{"compound": "KBa3Cr8As8", "space_group": "P-1", "method": "PBE", "length of lattice vector a [angstrom]": 7.512, "unit-cell parameter b [angstrom]": 7.863, "cell length c [angstrom]": 8.747}
{"compound": "TiNbSiGe", "space_group": "Pmm2, no. 25", "system": "-1% biaxial strain in the (001) plane", "method": "r²SCAN", "length of lattice vector a [angstrom]": 3.549, "unit-cell parameter b [angstrom]": 7.505, "cell length c [angstrom]": 4.697, "crystallographic density D_x [g/cm³]": 6.410, "mean nearest-neighbour (NN) spacing [angstrom]": 2.580, "minimum first-shell coordination distance d_min of Nb [angstrom]": 2.556}